DFT results

When a neutral v_O center in α-sodium aluminate (+1.2% biaxial epitaxial strain on (0001) (ordered-phase indexing), 28-atom simulation cell) is calculated with PBE+rVV10L, the calculated largest E_g near the Fermi energy is 2.786 eV and the calculated HOMO-LUMO energy gap ΔE_HL is 2.786 eV.